Computed values

At the DFT-PBEsol level, CaSrPt₂O₆ (P-6m2) shows a hole mass (harmonic mean over directions) of 1.658 m_e.